First-principles data

ScGa6Al (P4/mmm) was studied in r2SCAN, where its mean Bader basin volume V_Bader of Sc equals 11.6 Å³, its mean Bader basin volume V_Bader of Ga equals 18.7 Å³ and its mean Bader basin volume V_Bader of Al equals 12.9 Å³.
Li₈IrO₆ (R-3) was studied in r2SCAN, where its mean Bader basin volume V_Bader of Li equals 2.8 Å³, its mean Bader basin volume V_Bader of Ir equals 12.7 Å³ and its mean Bader basin volume V_Bader of O equals 15.0 Å³.
Within r2SCAN, Nb₈Ir (I4/mmm) is found to have a mean Bader basin volume V_Bader of Nb of 16.9 Å³ and a mean Bader basin volume V_Bader of Ir of 22.2 Å³.
Within r2SCAN, RbKZnSn (P21/m) is found to have a mean Bader basin volume V_Bader of Rb of 33.5 Å³, a mean Bader basin volume V_Bader of K of 26.2 Å³, a mean Bader basin volume V_Bader of Zn of 32.8 Å³ and a mean Bader basin volume V_Bader of Sn of 57.0 Å³.
Within r2SCAN, TaRu₃ (Pm-3m) is found to have a mean Bader basin volume V_Bader of Ta of 12.2 Å³ and a mean Bader basin volume V_Bader of Ru of 15.3 Å³.
Gd₈Sn₃O₈ (C2/m) was studied in r2SCAN, where its mean Bader basin volume V_Bader of Gd equals 16.8 Å³, its mean Bader basin volume V_Bader of Sn equals 40.9 Å³ and its mean Bader basin volume V_Bader of O equals 14.7 Å³.
CsK₂HgF₆ (P2₁/c) was studied in r2SCAN, where its mean Bader basin volume V_Bader of Cs equals 36.4 Å³, its mean Bader basin volume V_Bader of K equals 20.0 Å³, its mean Bader basin volume V_Bader of Hg equals 16.4 Å³ and its mean Bader basin volume V_Bader of F equals 17.5 Å³.
Within r2SCAN+U, Rb₂Co(SO₄)₂·6H₂O Tutton's salt is found to have a mean Bader basin volume V_Bader of Rb of 27.1 Å³, a mean Bader basin volume V_Bader of Co of 9.4 Å³, a mean Bader basin volume V_Bader of H of 1.7 Å³, a mean Bader basin volume V_Bader of S of 3.6 Å³ and a mean Bader basin volume V_Bader of O of 17.6 Å³.
Within r2SCAN, Ba₃ZnGe₂O₈ (P-3m1) is found to have a mean Bader basin volume V_Bader of Ba of 22.9 Å³, a mean Bader basin volume V_Bader of Zn of 8.9 Å³, a mean Bader basin volume V_Bader of Ge of 7.7 Å³ and a mean Bader basin volume V_Bader of O of 14.6 Å³.
Within r2SCAN, Ti₂Pd₅ (C2/c) is found to have a mean Bader basin volume V_Bader of Ti of 9.6 Å³ and a mean Bader basin volume V_Bader of Pd of 17.3 Å³.
Within r2SCAN+rVV10, C₆H₁₆Cl₆N₄O₄Re (P-1) is found to have a mean Bader basin volume V_Bader of N of 13.5 Å³, a mean Bader basin volume V_Bader of H of 2.9 Å³, a mean Bader basin volume V_Bader of Re of 13.3 Å³, a mean Bader basin volume V_Bader of C of 9.4 Å³, a mean Bader basin volume V_Bader of O of 18.8 Å³ and a mean Bader basin volume V_Bader of Cl of 29.2 Å³.
Within r2SCAN, La3AgZn3 (Imm2) is found to have a mean Bader basin volume V_Bader of La of 26.5 Å³, a mean Bader basin volume V_Bader of Ag of 25.6 Å³ and a mean Bader basin volume V_Bader of Zn of 24.3 Å³.